First-principles data

Formula  Space group  Theory  Formation energy per atom [eV/atom]  experimental value
niobium vanadium oxide NbV2O6  P21  r2SCAN+U  -2.7  -
vanadium ruthenium boride VRu2B  P21/c  r2SCAN  -0.4  -
thorium mononitride (ThN)  P63/mmc  r2SCAN  -1.3  ThN (Fm-3m): formation enthalpy = -391.2 kJ/mol (298 K)
InSiPS2  P3m1  r2SCAN+rVV10  -0.5  -
Ni-Pd-Sn compound NiPd6Sn  P4/mmm  PBEsol  -0.2  -
Ru3O4  P2/m  r2SCAN  -1.0  -
Au2WSiTe5  P-1  r2SCAN+rVV10  0.0  -
Zr-Ti-Ru compound ZrTi2Ru  F-43m  r2SCAN  -0.3  -
Sc3Fe3Si2B  P-62m  r2SCAN  -0.5  -
barium mercury antimonide Ba2HgSb2  Ibam  r2SCAN  -1.0  -
Sr4CoN3  P2/m  r2SCAN  -0.6  -
scandium molybdenum nitride Sc2MoN  P4/mmm  r2SCAN  -1.1  -
ScGe3As5  P21/m  r2SCAN+rVV10  -0.2  -
BaCaSn2Sb4  Cmme  r2SCAN  -0.6  -
calcium aluminum antimonide Ca3AlSb3  Pnma  r2SCAN+rVV10  -1.0  -
Mo-Bi compound Mo3Bi  P-3m1  r2SCAN+rVV10  0.0  -